[MS1] ZnAlGaSe2S2 [P222]: volume per atom = 23 Å³/atom
[PBEsol] beta-Gd2Mo3O12 [P-421m]: unit-cell parameter a = 7.411 Å, unit-cell parameter c = 10.64 Å [observed: a = 7.393, c = 10.67 Å (HT-form, tetragonal)]
[N12] NiPtBi2 [P-3m1], (11-20) surface, 4.3 Å film (remark: doubtful: it includes the strain energy of another functional's geometry): surface formation energy = 0.5 J m⁻²
[mBEEF] MgCaO2 [Pmmn]: volume per atom = 12 Å³/atom
[r²SCAN+D3(BJ)+SOC] Sc4Zr5(110) surface [I4/mmm], 13.5 Å film: vacuum work function = 3.1 eV
[PBEsol] Ag3GeS4 [Pmn21], neutral Vac_S (site 2 of 3), 32-atom cell: density of states N(E) averaged over approximately EF ± 0.4 eV = 0.464 states/eV per atom
[HSE06] MgCd2Sn2Se5(11-20) surface [R3m], 4.1 Å film (remark: doubtful: it includes the strain energy of another functional's geometry): surface formation energy = 0.1 J m⁻²
[r²SCAN+SOC] CaAu2AgAl2 [P-3m1], (11-20) surface, 4.4 Å film (remark: doubtful: it includes the strain energy of another functional's geometry): surface formation energy = 1.1 J m⁻²
[GFN1-xTB (tight binding)] ε-TiO, Mg_Ti (6-fold site), 1 in 18: density of states N(E) averaged over approximately EF ± 0.4 eV = 1.148 states/eV per atom
[rMS-RPBEl] TiPt3Se8 [P-3m1] (remark: doubtful: the average over energy may be far from the value at the Fermi level itself, and can even change the other way): density of states N(E) averaged over approximately EF ± 0.4 eV = 0.227 states/eV per atom
[r²SCAN+D3(BJ)+SOC] CuAlTe2 [Pm], sheet, 1 layer: calculated band gap Eg = 1.4 eV [observed: bulk CuAlTe2 (chalcopyrite, I-42d): band gap = 2.06 eV (300 K)]
[TM] Hf4VN4 [I4/m] (remark: doubtful: it includes the strain energy of another functional's geometry): E_form = -1.6 eV/atom
[r2SCAN] 3R-CuInO2, Y_In, 1 in 7: substitution energy = -4.8 eV
[WC] RhCoPd2As2 [P-4m2]: density of states N(E) averaged over approximately EF ± 0.4 eV = 0.269 states/eV per atom
[HSE06] orthorhombic perovskite ZnGeO3, S_O (4-fold site), 1 in 24: calculated largest eigenvalue gap in the neighborhood of the Fermi level = 3.193 eV, calculated E_LUMO − E_HOMO = 3.193 eV
[r2SCAN] TiS2, Ta_Ti in a sheet, 6.25% Ta: vacuum work function = 5.7 eV
[HSE06] NiCl2 [P63mc]: max. atomic spin moment ms = 1.602 μ_B [observed: NiCl2 (CdCl2 type, R-3m): ordered moment = 2.11 μB (for Ni)]
[PBEsol] GeSSe, As substituting for Se in a sheet, 5.56% As: density of states N(E) averaged over approximately EF ± 0.4 eV = 0.254 states/eV per atom
[sX-LDA] Ca2H3Cl [P-3m1]: calculated band gap Eg = 2.1 eV
[HSEsol] AgCu2BiF8 [I-4], neutral Vac_Cu (site 1 of 2), 24-atom cell (remark: doubtful): calculated largest eigenvalue gap in the neighborhood of the Fermi level = 2.342 eV
[OFR2] La5AuSn2 [Pbam]: density of states N(E) averaged over approximately EF ± 0.4 eV = 0.985 states/eV per atom
[HSE06] ZrW4Mo5(101) surface [P4/mmm], 9.3 Å film: calculated band gap Eg = 0.0 eV
[PET-MAD-S 1.6 (machine-learned potential)] Ir2Si(100) surface [Pnma], 7.9 Å film: surface formation energy = 2.5 J m⁻²
[r²SCAN+D3(BJ)-ATM] Y3VO6 [R-3], Cl_O (site 2 of 2), 1 in 24: total spin moment per cell = 9 μ_B, max. atomic spin moment ms = 2.187 μ_B